First-principles data

nickel disilicide (space group Fm-3m, No. 225), substitutional Pt impurity at the Ni site (Pt_Ni); PBEsol on r²SCAN geometries (remark: not checked against measurements); solution energy (against bulk Pt and bulk Ni): 0.12 eV
clean (-111)-oriented monoclinic ZrO2 surface, surface Zr atom (bonded to 6 O, and to C of the adsorbate; 1.4 Å below the adsorbate-free surface's top heavy atom) beside intact adsorbed GaMe3, θ = 0.75 nm⁻²; PBEsol ΔSCF on r²SCAN+rVV10 geometries (remark: its lab check passed, but had no case like this; less sure for a transition metal in a compound); core-level Zr 3d5/2 binding-energy shift (relative to the substrate's own line): 0.16 eV
monoclinic HfO2(001) after fluorination, with 7.6 F atoms/nm² in bridge sites, surface Hf atom (bonded to 4 O and 2 F, and to Cl of the adsorbate; 1.1 Å below the adsorbate-free surface's top heavy atom) beside intact adsorbed TiCl4, θ = 0.95 nm⁻²; r²SCAN ΔSCF on r²SCAN+rVV10 geometries (remark: its lab check passed, but had no case like this; one of several forms of this termination; the surface is metastable, as it has a lower form; less sure for a transition metal in a compound); core-level Hf 4f7/2 binding-energy shift (relative to the substrate's own line): 0.50 eV; initial-state part of the Hf 4f7/2 shift (relative to the substrate's own line): 0.36 eV; final-state (screening) part of the Hf 4f7/2 shift (relative to the substrate's own line): 0.14 eV
gas-phase ligand exchange Rh(C2H4)2(acac) + SiH3N(CH3)2 → Rh(N(CH3)2)(C2H4)2 + SiH3OC(CH3)(CHC(CH3)(O)), acac: acetylacetonate; ωB97X-D3(BJ); transition-state entropy at 298 K and 1 bar (relative to the separated reactants, singlet path, step 1 of 2): -225.8 J/(mol K); zero-point contribution to the transition-state enthalpy (relative to the separated reactants, singlet path, step 1 of 2): 10.9 kJ/mol
non-crystalline Al3O3N, reaction Al-N + H2 → Al-H + H-N of one molecule with one Al-N bond, one typical bond, r(Al–N) = 1.89 Å, CN(attacked Al) = 1 O + 3 N, CN(leaving N) = 4 Al, θ at N = 82°, 88°, 114° relative to the bond; r²SCAN+rVV10 (remark: this method missed its lab check on reaction energies; a learned potential made the glass; other bonds change too; the search is unsure in glasses with a metal; the attacked bond doesn't fully break); reaction energy (from the free gas and the empty glass, negative if favourable): 1.60 eV
one Cs atom on free-standing monolayer 1H-MoTe2 with two Te vacancies, one in each face and as close as they can be, where it lands; r²SCAN+rVV10; Bader charge of Cs: 0.84 e; Hirshfeld moment of Cs: 0.00 μB; net spin moment: 1 μB; shortest Cs-Te distance: 3.95 Å; shortest Cs-Mo distance: 4.15 Å
adsorbed Al(CH3) layer on ZrAl3(110) (D0₂₃ structure, Al-terminated), 1.47 nm² surface supercell; rev-vdW-DF2 (remark: not checked against measurements; lies above a mixture of thinner and denser layers in rev-vdW-DF2); mean formation energy per adsorbate (2.7 per nm², against Al(s), CH4(g) and H2(g)): 0.16 eV
zinc-blende ZnS(110) with a monolayer of H2S (one per top-layer Zn) that is one-third dissociated to SH and H, O atom (in OH; bonded to H, and to S of the surface; accepting an H bond from S, donating an H bond to S) of reacted atomic O (turned into OH (with H from the slab, on S)), θ = 0.82 nm⁻²; r²SCAN ΔSCF on r²SCAN+rVV10 geometries (remark: not checked against measurements; the surface is metastable, as it has a lower form; other products may be lower); initial-state part of the O 1s shift (relative to O bonded to 2 H in gaseous H2O): 1.57 eV
aluminium nitride, Ca–Zn defect pair (Ca_Al–Zn_Al), charge +1, spin 3/2, about Cs symmetry, nucleus: Al with 4 N at 1.86 to 1.89 Å, 3.97 Å from the atom with the most spin, mean of 2 alike; PBEsol on HSE06 geometries (remark: a state with opposed spins is lower; the ground state is unsure; the isotropic part lacks core polarization); isotropic ²⁷Al hyperfine coupling a: -7.04 MHz; axial ²⁷Al hyperfine coupling b (A∥ = a + 2b): 0.39 MHz
amorphous In-Ga oxide (In:Ga = 2:1), O atom (bonded to 1 In and 2 Ga at 1.84 to 2.10 Å), defect-free, quenched sample 3; r²SCAN with semicore states (remark: such values missed their lab check; a learned potential made the glass); quadrupole coupling C_Q of ¹⁷O: 4.63 MHz
amorphous In-Ga-Zn-O (In:Ga:Zn = 5:1:6), Zn atom (bonded to 4 O; 3.41 Å from the defect) at an O vacancy (charge +2; the missing O was bonded to 3 In and 1 Ga; nearest metals In at 2.4 Å, In at 2.5 Å, Ga at 2.6 Å, In at 2.8 Å and Zn at 3.4 Å); HSE06 on r²SCAN geometries (remark: such values missed their lab check; a learned potential made the glass); quadrupole coupling C_Q of ⁶⁷Zn: 17.4 MHz
zinc-blende SiGe, P–vacancy defect pair (P_Si–V_Ge), ordered-alloy cell, N↑ − N↓ equivalent to 1 μB with defect charge 0 and 0 μB with defect charge -1; DD-r²SCAN (remark: the same atoms are lower as another defect; a lower electronic state was found; such values missed their lab check); emission width at 0 K (electron capture at charge 0): 0.07 eV; emission width at 0 K (hole capture at charge -1): 0.04 eV
NH2/NH-terminated β-Si3N4(0001) (6.0 NH2 nm⁻², 6.0 NH nm⁻²), reaction Fe(CO)5 → Fe(CO)4* + CO (neutral ligand's displacement), surface cell area 1.50 nm²; transition-state theory on ωB97M-V//r²SCAN+rVV10 (remark: not checked against measurements); log10 of the rate of crossing the barrier in s⁻¹ (from the gas at 1 Torr, per free site, 100 °C): -15.2; log10 of the rate of crossing the barrier in s⁻¹ (from the gas at 1 Torr, per free site, 200 °C): -11.7; log10 of the rate of crossing the barrier in s⁻¹ (from the gas at 1 Torr, per free site, 300 °C): -9.4; log10 of the rate of crossing the barrier in s⁻¹ (from the gas at 1 Torr, per free site, 400 °C): -7.7; log10 of the rate constant of crossing the barrier in s⁻¹ (from the adsorbed state, 100 °C): -8.7; log10 of the rate constant of crossing the barrier in s⁻¹ (from the adsorbed state, 200 °C): -4.1
gallium mononitride, In–O defect pair (In_Ga–O_N), charge +1, atom: O with 3 Ga at 2.00 to 2.02 Å and 1 In at 2.17 Å, part of the defect; r²SCAN; Bader charge of O (ground state): -1.32 e
Langmuir–Hinshelwood step SiH4* + F* → SiH3* + HF* on Si-terminated ZrSi2(021) (axes c < a < b); optB88-vdW//rev-vdW-DF2 (remark: the same calculation in rev-vdW-DF2 missed its lab check; only an estimate, as no saddle converged); activation barrier from the separately adsorbed reactants: 1.00 eV
C (space group Fd-3m), B on C's site next to O on C's site, charge 0, spin 1/2, about Cs symmetry, nucleus: C with 3 C at 1.48 Å, with the most spin; PBEsol on HSE06 geometries; isotropic ¹³C hyperfine coupling a: 110 MHz; axial ¹³C hyperfine coupling b (A∥ = a + 2b): 71.5 MHz; net spin on the atom (in its Voronoi cell): 0.605 electrons
H-Si(111) with one Si-H bond on each topmost Si atom, one impact of a neutral 25 eV Ar atom, at normal incidence onto a 0 K slab, aimed 0.1 Å from the highest Si, flight line 0.10 Å from H (1.5 Å above the top) and 0.10 Å from Si (at the top), depth below the top host atom, heights above it negative; r²SCAN molecular dynamics (remark: one trajectory, not a mean); kinetic energy of the projectile (at 35.1 fs): 8.60 eV; kinetic energy of the projectile (at 46.7 fs): 3.69 eV; kinetic energy of the projectile (at 112.8 fs): 0.01 eV; kinetic energy of the projectile (at 195.2 fs): 0.23 eV; kinetic energy of the projectile (at 273.1 fs): 2.47 eV; kinetic energy of the projectile (at 308.8 fs): 2.54 eV
amorphous In-Ga-Zn oxide (In:Ga:Zn = 2:1:2), Ga atom (bonded to 4 O; 3.34 Å from the defect) at an O vacancy holding one H (charge -1; as H on metal; the missing O was bonded to 3 In and 1 Ga; nearest metals Ga at 1.8 Å, In at 2.2 Å, In at 2.4 Å, In at 2.5 Å and Ga at 3.4 Å); HSE06 on r²SCAN geometries (remark: such values missed their lab check; a learned potential made the glass; it may ionize in a larger cell; metals trap two of the electrons, and in HSE06 such forms are almost never as stable as charge +1); quadrupole coupling C_Q of ⁷¹Ga: -19.0 MHz
initially bare (100) surface of ZrN after replacing 7.2 N per nm² with 2 O each, reaction N(surface) + O2(g) → 2 O(surface) + 1/2 N2(g), surface unit cell of 0.84 nm²; RPBE//r²SCAN+rVV10 (remark: not checked against measurements; a rebuilt layer, which a real surface needn't reach); mean reaction energy (from zero up to this coverage): -6.42 eV
CH2CH_ad on the RhAl(110) facet terminated by both Al and Rh in the presence of 15.8 preadsorbed aluminum atoms per nm², 1.01 nm² surface supercell; r²SCAN+rVV10//rev-vdW-DF2 (remark: the same calculation in rev-vdW-DF2 missed its lab check on clean surfaces; the surface itself rearranges); formation energy (against CH4(g) and H2(g)): 2.49 eV; change in adsorption energy from the clean surface (positive if weaker): 0.33 eV
unsaturated Si bond on an Si atom bonded to one Ge, one O and one Si near the interface of HfO2/SiO2 on Si0.5Ge0.5(001) with the in-plane lattice constant of Si, 0.4 Å into the Si0.5Ge0.5 from interface 4, the lower (001) face of Si0.5Ge0.5 against SiO2, total charge 0, reaction: among the atoms of Si• + HF, a step that breaks Hf-F and forms Si-F; HSE06 (remark: one path at one site in one model; a more direct path may be much lower; not checked against measurements); energy of the transition state relative to the neutral dangling bond alone and HF in the gas: -0.21 eV
an O vacancy with added H near the interface of amorphous Al2O3 on amorphous SiO2, 0.5 Å into the amorphous SiO2 from interface 1; HSE06 (remark: one site in one model; an unsure charge correction; not checked against measurements); binding energy (positive if bound) relative to interstitial H 4.3 Å into the amorphous SiO2 (Fermi level at mid-gap of amorphous Al2O3): 1.19 eV
Ni_6 on clean rutile TiO2(110), lowest-lying isomer found, unreacted with the support; HSE06+D3(BJ)//r²SCAN+rVV10 (remark: the same calculation in r2SCAN+rVV10 missed its lab check; the program warned about an electronic state; depends on the slab's thickness); binding energy per atom against isolated adatoms (positive if bound): 0.62 eV; binding energy per atom against free atoms (positive if bound): 2.69 eV; energy to split into adsorbed clusters of 4 and 2 atoms: 1.24 eV
amorphous SiO2 with 4.1 × 10¹⁴ F atoms/cm², etch step (*O)3SiF + CF4(g) → (*O)2SiF2 + *OCF3 (CF4 breaking the Si-O back bond), Si site with initial bond lengths Si-F 1.56 Å and Si-O 1.61, 1.62, 1.64 Å, breaking the 1.64 Å bond, 1.45 nm² cell; transition-state theory on HSE06-D3(BJ)//r²SCAN+rVV10 (remark: r2SCAN+rVV10 missed its lab check on barriers; one patch of a glass that a learned potential made; one site of one small amorphous model; the surface is metastable, as it has a lower form); log10 of the rate of crossing the barrier in s⁻¹ (from the gas at 1 Torr, per free site, 25 °C): -56.6; log10 of the rate of crossing the barrier in s⁻¹ (from the gas at 1 Torr, per free site, 250 °C): -31.4; log10 of the rate of crossing the barrier in s⁻¹ (from the gas at 1 Torr, per free site, 600 °C): -17.8; log10 of the rate constant of crossing the barrier in s⁻¹ (from the adsorbed state, 25 °C): -49.7; log10 of the rate constant of crossing the barrier in s⁻¹ (from the adsorbed state, 250 °C): -23.3